At the rev-vdW-DF2 with spin-orbit coupling level, a bilayer of WSiGeN4 (N-Ge-N-W-N-Si-N from the bottom) on WSi2N4 in AbBcBbA BaAcAaB stacking (sites lettered from the bottom, anions in capitals, strained to a common lattice) (remark: not checked against measurements) shows a zone-center VBM energy with the top-side vacuum level set to zero of -4.665 eV, a fraction of the VBM state localized on layer 1 from the bottom of 98 %, a fraction of the VBM state localized on layer 2 from the bottom of 2 %, a conduction band edge at K with respect to the vacuum level above the slab of -3.452 eV, a layer-projected weight of the conduction band minimum (CBM) on layer 1 from the bottom of 0.00 % and a layer-projected weight of the conduction band minimum (CBM) on layer 2 from the bottom of 100 %. According to DFT-HSE06, indium on the phosphorus site near the Al2O3/indium-terminated InP(001) interface (1.1 Å into the InP from interface 2, the lower cation-terminated (001) face of InP against Al2O3, at a site bonded to 4 In) (remark: one site in one model; shallow levels aren't counted; includes a wider rearrangement of the stack) has a thermodynamically stable charge state for E_F at the InP valence band maximum of 4 e and a charge state with the lowest formation energy for E_F at the CBM of InP of -1 e.